{"compound": "α-cristobalite SiO2(101) with 4.9 NH2 per nm²", "system": "reaction N-H* + WF6 → N-WF5* + HF (first ligand exchange), 1.63 nm² cell", "method": "transition-state theory on HSE06-D3(BJ)//r²SCAN+rVV10", "remark": "r2SCAN+rVV10 missed its lab check on barriers; the products lie above the transition state; the surface is metastable, as it has a lower form", "log10 of the rate of crossing the barrier in s⁻¹ (from the gas at 1 Torr, per free site, 100 °C)": 1.7, "log10 of the rate of crossing the barrier in s⁻¹ (from the gas at 1 Torr, per free site, 200 °C)": 1.2, "log10 of the rate of crossing the barrier in s⁻¹ (from the gas at 1 Torr, per free site, 300 °C)": 1.0, "log10 of the rate of crossing the barrier in s⁻¹ (from the gas at 1 Torr, per free site, 400 °C)": 0.8, "log10 of the rate constant of crossing the barrier in s⁻¹ (from the adsorbed state, 100 °C)": 3.7, "log10 of the rate constant of crossing the barrier in s⁻¹ (from the adsorbed state, 200 °C)": 5.6}